compound, space group, theory, result
NaCuHfSeS2, Cmcm, r2SCAN with spin–orbit coupling, valence spin splitting 0.00 meV; valence spin splitting coefficient α 0.00 eV Å; conduction spin splitting 0.00 meV; conduction spin splitting coefficient α 0.00 eV Å
LaMg3Zn, P21/m, DFT (r2SCAN), reflectance (450 nm) 65 %; reflectance (550 nm) 68 %; reflectance (633 nm) 68 %; reflectance (650 nm) 68 %
Ag15In4Sn, P4/mmm, DFT (r2SCAN), "electrons per atom (filled shells, Sn 5s) 1.7; band centre from the Fermi level (filled shells, Sn 5s) -7.38 eV; electrons per atom (filled shells, Sn 5p) 3.1; band centre from the Fermi level (filled shells, Sn 5p) -3.30 eV"
MgTa2Rh3Sb3, Cc, DFT (r2SCAN), "electrons per atom (filled shells, Ta 5d) 3.8; band centre from the valence band top (filled shells, Ta 5d) -2.46 eV; electrons per atom (filled shells, Rh 4d) 8.4; band centre from the valence band top (filled shells, Rh 4d) -3.10 eV; electrons per atom (filled shells, Sb 5s) 1.5; band centre from the valence band top (filled shells, Sb 5s) -10.09 eV"
benitoite-type KMgP3O9, -, hybrid DFT (HSE06), theoretical band gap 7.01 eV
Cd2GaSbO6, R3, hybrid DFT (HSE06), theoretical least direct gap 2.74 eV; theoretical band gap with spin-orbit coupling 2.73 eV; theoretical least direct gap with spin-orbit coupling 2.73 eV
NiInGaO4, Imma, r2SCAN+U, elastic constant (C11) 290 GPa; elastic constant (C12) 121 GPa; elastic constant (C13) 145 GPa; elastic constant (C22) 311 GPa; elastic constant (C23) 149 GPa; elastic constant (C33) 275 GPa
HoZn, Pm-3m, DFT (r2SCAN), elastic constant (C11) 100 GPa; elastic constant (C12) 52.8 GPa; elastic constant (C44) 49.6 GPa
Y8GeAs3Te4, R-3m, r2SCAN+rVV10, interband ε2 (0.5 eV) 1.3; interband ε2 (0.75 eV) 0.97; interband ε2 (1 eV) 0.83; interband ε2 (1.25 eV) 3.9; interband ε2 (1.5 eV) 3.4; interband ε2 (2 eV) 6.3
FeAgZn2, P4/mmm, DFT (r2SCAN), nearest neighbours (Fe–Zn) 2.62 Å; nearest neighbours (Ag–Ag) 2.71 Å
CrRh2Zn, P4/mmm, DFT (r2SCAN), field gradient Vzz (Cr) -1.50 ×10²¹ V/m²; field gradient's asymmetry (Cr) 0.56; quadrupole coupling size (Cr) 5.42 MHz; highest NQR line (Cr) 2.85 MHz; field gradient Vzz (Rh) -2.44 ×10²¹ V/m²; field gradient's asymmetry (Rh) 0.52
MgAg8Ga2, C2/m, DFT (r2SCAN), mean Bader basin volume (Mg) 6.2 Å³; mean Bader basin volume (Ag) 18.8 Å³; mean Bader basin volume (Ga) 15.5 Å³